First-principles data

Calculations on the reaction Y-O + HBr → Y-Br + H-O of one molecule with one Y-O bond in amorphous-phase Y2O3 (mean over 3 typical bonds) with PBE0-D3(BJ) on r²SCAN+rVV10 geometries (remark: the same calculation in r2SCAN+rVV10 missed its lab check on reaction energies; a learned potential made the glass; the search is unsure in glasses with a metal; at some sites the attacked bond doesn't fully break) yield an energy change on reaction, starting from the free gas and the gas-free glass (negative when favoured) of -0.67 eV.

With r²SCAN+rVV10, we obtain for W-for-Co substitution at the Si-terminated CoSi2(111) ∥ 2L graphene CSL interface (one solute atom per 1.10 nm², matched at 3:7 surface cells, rotated by 10.9°, graphene strained by 0.1% and 0.1%) (remark: not checked against measurements; an idealized interface, with no sites tried inside the graphene) a free-surface segregation energy from its most stable form, off the lattice sites beside an empty Co site, in bulk CoSi2 (negative if bound) (solute on the CoSi2 fracture surface) of -0.71 eV.

With r²SCAN+rVV10 with HSE06 band edges, we obtain for Pt incorporated on the Ge sublattice in alpha-GeSe (with the pure elements as reservoirs) (remark: not checked against measurements) a formation energy for EF in the middle of the band gap of 0.83 eV and a q minimizing the formation energy E_f(q) at EF = Eg/2 above the VBM of 0.00 e.

With r2SCAN meta-GGA, we obtain for Mo-for-Ti substitution at the coherent TiSi2(C54)(001)/O-terminated SiO2(α-quartz)(0001) interface (one solute atom per 0.59 nm², matched at 1:1 surface cells, rotated by 0.1°, SiO2 strained by -2.9% and -3.4%, with a the shortest axis and c the longest) (remark: this method missed its lab check; an idealized interface, with no sites tried inside the SiO2; the host has moments that may be an artifact; the conductor would break within itself first; the fracture surfaces are metastable; the bare oxygen-rich face may have a lower form) a solute-induced change in the work of separation per solute atom in the Rice-Wang model, solute on the TiSi2 side after fracture (negative = embrittling) of -0.14 eV and a solute-induced change in the work of separation per unit area, with the solute left on the TiSi2 fracture surface of -0.04 J/m^2.

Calculations on H2* → 2 H* on the (110) facet of Al3Ti, Al-terminated and precovered with 11.4 Cl per nm² (1.4 nm² cell) with harmonic transition-state theory on RPBE//rev-vdW-DF2 (remark: the layer has a lower arrangement that the search missed; the barrier may be far too high, as the path may not begin at the reactant's lowest pose; the surface itself rearranges; may include a further rebuilding of the surface; a lower path may have been missed; DFT didn't follow the whole path) yield a log10 of the unblocked reaction probability per gas-surface encounter at 300 °C (no blocking by the layer) of -10.3.

Calculations on zinc at the (001) twist boundary (Σ5) of fcc iridium (substituting for Ir, 1.35 solute atoms per nm²) with PBEsol + Landauer transport (remark: the same calculation in r2SCAN missed its lab check on pure metals' clean boundaries; may not be converged) yield a RA_doped − RA_clean of 0.082 fΩ m², an areal resistance of 0.683 fΩ m², a mean electron reflection probability of 58.2 % and a ballistic Landauer conductance per unit area of 0.8526 ×10¹⁵ S/m².

With r2SCAN meta-GGA, we obtain for Ag interstitial at the S-core 30° Shockley partial dislocation in cubic ZnS (space group F-43m, No. 216) (Burgers vector 1/6⟨112⟩, line along ⟨110⟩, glide plane (111), core structure: glide set, unreconstructed, one defect per 15.2 Å of line) (remark: not checked against measurements) a charge transition level ε(+1/-1) in the bulk, relative to the VBM of 2.66 eV.

With ωB97X-D3(BJ), we obtain for the gas-phase reaction Al(CH3)2Cl + CH3SH → Al(CH3S)(CH3)2 + HCl an Al-S distance (new bond, first product) of 2.18 Å, a MBO of the newly formed Al–S bond in product 1 of 1.20, a Hirshfeld charge of Al in the first product of 0.52 e, a d(H–Cl) of the new bond in the second product of 1.28 Å and a Mayer bond index for the H-Cl bond formed in the second product of 0.99.

With r2SCAN meta-GGA, we obtain for interstitial O near the interface of amorphous HfO2 on amorphous InGa3Zn2O8 (1.1 Å into the amorphous InGa3Zn2O8 from interface 1, bonded to 1 Hf + 1 O at charge +2, bonded to 1 Ga + 1 Hf + 1 In at charge -2) (remark: one site in one model; a metastable level in HSE06; the glass itself may hold the carrier; includes a wider rearrangement of the stack; not converged with the cell's size; the same calculation in HSE06 missed its lab check) a (0/-1) charge transition level above the VBM of amorphous InGa3Zn2O8 of 1.17 eV and a (-1/-2) charge transition level above the VBM of amorphous InGa3Zn2O8 of 0.42 eV.

Calculations on Ca on Ga's site next to Mg on Ga's site in wurtzite GaN (space group P63mc) (charge -1, spin 1/2, about Cs symmetry, nucleus: Ga with 4 N at 1.93 to 1.95 Å, 4.65 Å from the atom with the most spin, mean of 2 alike) with PBEsol on HSE06 geometries (remark: the isotropic part lacks core polarization) yield an isotropic hf interaction constant a of ⁶⁹Ga of -4.44 MHz and an anisotropic part (A∥ − a_iso)/2 of the ⁶⁹Ga hyperfine interaction of 2.70 MHz.

With HSE06 hybrid DFT, we obtain for Be incorporated on the Ga sublattice complexed with a vacant Ga site in β-Ga2O3 (charge -1, spin 1/2, on the Ga site with 4 O at a mean 1.84 Å and the Ga site with 6 O at a mean 2.00 Å, about C1 symmetry, nucleus: Ga with 6 O at 1.89 to 2.20 Å, 2.2 Å from the atom with the most spin) (remark: this charge is never the stable one; the ground state is unsure) an e²qQ/h for ⁶⁹Ga of 14.9 MHz, an asymmetry of the EFG tensor of 0.40, a local spin population from Voronoi analysis of 0.000 electrons, an atomic s spin population ρs (PAW sphere) of -0.001 electrons, an integrated p spin density inside the atomic PAW sphere of -0.001 electrons and a d-projected spin magnetization within the atom's PAW sphere of 0.001 electrons.

Calculations on an N vacancy near the interface of Si3N4 on Si(001) (2.1 Å into the amorphous Si3N4 from interface 1, at a site bonded to 3 Si, Fermi level at the VBM of Si, against N2 molecules) with r2SCAN meta-GGA (remark: one site in one model; a lower state of another sort isn't counted; not checked against measurements) yield a ΔHf (q = +1) of 3.59 eV.

With r2SCAN meta-GGA, we obtain for β-Ga2O3 (C2/m) with Re on 8.33% of the Ga sites (3.2×10²¹ cm⁻³) (periodic array of neutral dopants, site beside 6 O, at the undoped r2SCAN lattice) (remark: not checked against measurements) a mean lattice strain Δa/a on cell relaxation of 0.738 %, a strain along the a axis on full cell relaxation of 0.413 %, a Δb/b₀ on relaxing the cell of 1.385 %, a dopant-induced linear strain perpendicular to a and b, cell relaxed of 0.417 %, a relative change in lattice parameter per unit dopant concentration of 2.33 Å^3 and a computed Eg(strained) − Eg(unstrained) for the dopant-induced lattice strain alone of -0.169 eV.

With ωB97M-V//r²SCAN+rVV10, we obtain for the reaction Zr* + 4 F* + 3 CF3COOH(g) → ZrF(CF3COO)3(g) + 3 HF(g) at the added Zr atom (originally bonded to 6 F) on β-ZrF4(100) decorated with a single ZrF4 unit (1.54 nm² cell) (remark: r2SCAN+rVV10 missed its lab check on which materials etch) an overall energy of reaction per atom etched of 2.57 eV.

Calculations on Sn incorporated on the Si sublattice complexed with Cu in an interstitial position in quartz (SiO2) (space group P3_221, No. 154) (charge 0, spin 1/2, about C1 symmetry, nucleus: Si with 4 O at 1.59 to 1.62 Å, 3.21 Å from the atom with the most spin) with HSE06 hybrid DFT (remark: this charge is never the stable one; the isotropic part lacks core polarization) yield a ²⁹Si a_iso of -3.54 MHz and an anisotropic part b of the silicon-29 hyperfine interaction (where A∥ = a + 2b) of -1.26 MHz.

Calculations on Ca incorporated on the Al sublattice complexed with Zn incorporated on the Al sublattice in wurtzite AlN (charge -1, spin 1/2, about Cs symmetry, nucleus: N with 3 Al at 1.84 to 1.86 Å and 1 Zn at 1.99 Å, 3.08 Å from the atom with the most spin, mean of 2 alike) with r²SCAN on HSE06 geometries (remark: in a test radical the isotropic part was over 25% off the all-electron value) yield an isotropic ¹⁴N hfcc of 2.64 MHz and a ¹⁴N dipolar HFCC A_dip (A∥ = A_iso + 2A_dip) of 2.01 MHz.

Calculations on an In atom (bonded to 5 O; to 4 O without the defect; 2.72 Å from the defect) at interstitial H (charge +1; as a hydroxyl; nearest metals Zn at 2.5 Å, Ga at 2.5 Å, Zn at 2.5 Å, In at 2.7 Å and In at 2.7 Å) in amorphous In-Ga-Zn-O (In:Ga:Zn = 2:1:2) with LAK on r²SCAN geometries (remark: such values missed their lab check, which had only other elements; a learned potential made the glass; includes a lasting rearrangement of the glass) yield a ¹¹⁵In C_Q of 230 MHz.

With r²SCAN+rVV10, we obtain for single Cs atom on a suspended 1T-PtSe2 monolayer containing a single Pt vacancy (at the transition state for passing through) an out-of-plane position relative to the sheet centre plane of 0.47 Å, an atoms-in-molecules (AIM) charge on Cs of 0.74 e, a Hirshfeld moment on Cs of 0.03 Bohr magnetons, a total spin moment M_tot of 1 Bohr magnetons, a nearest-neighbour Cs–Se distance of 3.15 Å and a nearest-neighbour Cs–Pt distance of 3.56 Å.

Calculations on an ordered monolayer of the carboxylic acid C8H8O2 (R-COOH → RCOO* + ½ H2, R = benzyl) on bare Rh(111) (4.6 molecules per nm², 2 per cell) with rev-vdW-DF2 (remark: this kind of calculation missed its lab check; such tilts were far too large) yield an average chain tilt angle with respect to the surface normal of 47.5 °.

With HSE06-D3(BJ)//r²SCAN+rVV10, we obtain for the reaction O-H* + ZrCl4 → O-ZrCl3* + HCl (first ligand exchange) on α-Al2O3(0001) bearing 5.1 terminal OH and 5.1 bridging OH per nm² (hydroxylated) (1.37 nm² cell) a computed band gap of the thin slab before the reaction step (surface states included) of 6.73 eV, a highest occupied orbital energy E_HOMO of the unreacted slab (vacuum level at zero) of -8.36 eV, a pre-reaction slab LUMO (vs. vacuum) of -1.63 eV, a computed thin-slab band gap including surface states after the reaction and removal of any gaseous product of 5.27 eV, a post-reaction HOMO level of the slab relative to E_vac (any gaseous by-product removed) of -8.42 eV and a position of the reacted slab's lowest empty electronic state relative to E_vac after release of any product gas of -3.15 eV.

With r2SCAN meta-GGA, we obtain for an O atom (bonded to 1 In and 3 Zn; 3.47 Å from the defect) at interstitial H (charge +1; as a hydroxyl; nearest metals Zn at 2.3 Å, Zn at 2.5 Å, In at 2.7 Å, In at 2.7 Å and In at 2.7 Å) in amorphous In-Zn oxide (In:Zn = 1:2) (remark: not checked against measurements; a learned potential made the glass; without the cell's charged background, about 0.2 eV higher per unit of positive charge; with the core hole its sign may differ) an initial-state oxygen 1s core-electron binding energy minus its mean value in the film without defects of 0.24 eV and an O 1s BE shift (initial state only, same atom, defective minus pristine) of 0.06 eV.

Calculations on the reaction Si-H* + WF6 → Si-WF5* + HF (ligand exchange on a hydrogen-ended surface) on 4H-SiC(0001), with one H on each top Si atom (0.98 nm² cell) with r²SCAN+rVV10 (remark: on the hexagonally stacked one of this polytype's two terraces) yield a ΔZPE‡ relative to the adsorbed pre-reaction complex of -0.03 eV, a zero-point correction to ETS − E(separated reactants) of -0.02 eV, a ZPE(adsorbed pre-reaction complex) − ZPE(separated reactants) of 0.01 eV and a ZPE(separated products) − ZPE(separated reactants) of -0.03 eV.

Calculations on C substituting for Si at the coincidence interface of C54 TiSi2(001) with Ru(0001) (one solute atom per 0.79 nm², matched at 1:3 surface cells, rotated by 29.9°, Ru strained by 2% and 1.4%, with a the shortest axis and c the longest) with GGA-PBEsol (remark: not checked against measurements; an idealized interface, with no sites tried inside the Ru; the solute relaxes over 1 Å off that site) yield a segregation energy from its most stable form, off the lattice sites beside an empty Si site, in bulk TiSi2 (negative if bound) (most stable site) of -0.60 eV.

Calculations on the band of the umbrella of CH3 bonded to C (2 modes per cell) at the reacting site before the step ZnEt* → Zn* + Et* (earlier: ZnEt2 dissociates at its bond to Et) on bare Ru(0001) (1.0 nm² cell) with r²SCAN+rVV10 (remark: not checked against measurements) yield an infrared band strength per cell for out-of-plane polarisation of 3.7 km/mol.

With HSE06 hybrid DFT, we obtain for a substitutional Bi impurity complexed with a substitutional Te impurity in diamond cubic Si (space group Fd-3m, No. 227) (in its lowest form at each charge) a minimum principal component of the elastic dipole tensor for q = 0 (positive = expansive) of 13.6 eV, a P2 (q = 0), elastic dipole tensor eigenvalue with P1 ≤ P2 ≤ P3 (positive for expansion) of 13.6 eV and a P1 in the 0 charge state (elastic dipole principal values ordered P1 ≥ P2 ≥ P3, positive for dilatation of the crystal) of 17.8 eV.

Calculations on Ni diffusing interstitially in cubic NbC (space group Fm-3m, No. 225) with RPBE on r²SCAN geometries (remark: not checked against measurements; the ideal crystal is unstable in this method) yield a migration energy for three-dimensional diffusion of 2.42 eV and a solution energy at the highest saddle point, relative to bulk Ni of 6.26 eV.

Calculations on GaSb (space group F-43m) doped with 5.5×10²⁰ cm⁻³ Y occupying 3.12% of the Ga sublattice (periodic array of neutral dopants, at the undoped r2SCAN+rVV10 lattice, site symmetry 3m, no spin-orbit coupling) with r2SCAN meta-GGA (remark: not checked against measurements; another form is close in energy, and other methods may prefer it) yield a number of free carriers per dopant atom in the host bands of 0.00.

Calculations on N on O's site near the interface of amorphous HfO2 on amorphous InGaZn4O7 (0.5 Å into the amorphous InGaZn4O7 from interface 1) with HSE06 hybrid DFT (remark: one site in one model; one charge is only metastable; the glass itself may hold the carrier; the defect moves or rebonds away from this site; its depth differs with its charge; this method missed its lab check) yield a (+3/+2) charge transition level above the VBM of amorphous InGaZn4O7 of 2.58 eV.

With ωB97X-D3(BJ), we obtain for the gas-phase oxidative addition NbHCp2 + H2O → NbH2Cp2(OH) a Hirshfeld charge at the Nb center of the product of 0.56 e.

Calculations on Ni incorporated on the Zr sublattice in m-ZrO2 (net spin 2 μB at charge -2 and 1 μB at charge -3) with DD-r²SCAN (remark: one vibration describes it poorly; from an extrapolated curve; such values missed their lab check) yield a Huang–Rhys factor in charge state -3, starting from the geometry of charge state -2 of 73.

Calculations on a single Al atom adsorbed on the Cu(110) surface at a biaxial tensile strain of 1.5% with r²SCAN+rVV10 yield an exchange-reaction energy with a surface atom of -0.273 eV.

With r²SCAN+rVV10, we obtain for SiHMe3 adsorbed on bare rutile TiO2(110) (coverage 0.87 per nm², intact) (remark: at best metastable, as a reacted form is lower in r2SCAN+rVV10) a shortest interfacial H-Ti bond, adsorbate H to substrate Ti of 2.07 Å, a largest-magnitude change in Si-H bond length on adsorption (signed) of 0.028 Å and a largest-magnitude change in Si-C bond length on adsorption (signed) of -0.013 Å.